Computed values

According to r2SCAN meta-GGA, a neutral Al vacancy in MgYAu4Al2 in R-3m (32-atom cell) has a mean outward shift of the defect site's first shell of neighbours of 0.064 Å and a largest shift of a host atom of 0.386 Å.
According to r2SCAN meta-GGA, the (311) facet of L12 Ir₃Ta in Pm-3m (slab thickness = 7.0 Å) has a density of states within about 0.2 eV of the Fermi level of 0.878 states/eV per atom.
At the rVV10 level, neutral Nb_Te in monoclinic Br₃NbTe in P2/c (40-atom supercell, referenced to the pure elements) shows a formation energy of 0.99 eV.
At the DFT (PBEsol) level, a (010) slab of AlGa₂Mg₃ (~7 Å thick ({001} of the parent tetragonal lattice), outermost Mg replaced by Ag) shows a calculated band gap of 0.00 eV.
At the PBEsol+SOC level, cubic RuSnTiV in F-43m shows a density of states within about 0.2 eV of the Fermi level of 0.301 states/eV per atom, a largest spin moment on one atom of 2.187 μB and a largest orbital moment on one atom, in size of 0.006 μB.
According to DFT-LDA, a neutral S-on-Te antisite (site 2 of 2) in Pb4SSeTe2 in P2/m (32-atom cell) has a calculated widest gap near the Fermi level of 0.509 eV and a calculated gap between filled and empty levels of 0.509 eV.
At the vdW-DF3-opt2 level, a neutral Ag vacancy (site 3 of 3) in Sr2Ag4ZnSn3 in P-4m2 (30-atom cell, from the pure elements) (remark: doubtful: it includes the strain energy of another functional's geometry) shows a formation energy of 0.41 eV.
At the HSE06 hybrid DFT level, Te_S (site 2 of 2) in monoclinic B₂S₄Sr in P2/m (1/16 substitution) shows a calculated widest gap near the Fermi level of 2.759 eV and a calculated gap between filled and empty levels of 2.759 eV.
At the rVV10 level, a freestanding sheet of rhombohedral ScSe₃Si in R-3 (N = 2 layers) shows a mean electron effective mass of 0.65 m_e.
According to DFT (PBEsol), the (111) facet of cubic BiCs₂F₆ in Fm-3m (slab thickness = 10.7 Å) has a density of states within about 0.2 eV of the Fermi level of 0.544 states/eV per atom.
According to PBEsol+DMFT, the (001) facet of tetragonal Cu₄Ni₅ in I4/mmm (slab thickness = 3.5 Å) has a calculated band gap of 0.00 eV.
At the r2SCAN meta-GGA level, the (010) surface of Hf5TaC6 in C2/m (9.7 Å film) shows a mean distance to the nearest neighbour of 2.178 Å, a distance between the film's outermost nuclei of 7.902 Å and a shortest distance between two atoms of 2.106 Å.